First-principles data

## InHf6Sb2 (P-62m)
DFT (r2SCAN) results
EFG V_zz (In): -11.6 ×10²¹ V/m²
asymmetry parameter of the electric field gradient at In: 0.00
magnitude of the In quadrupole coupling constant: 217 MHz
highest NQR transition frequency for In: 36.2 MHz
EFG V_zz (Sb): 3.97 ×10²¹ V/m²
asymmetry parameter of the electric field gradient at Sb: 0.00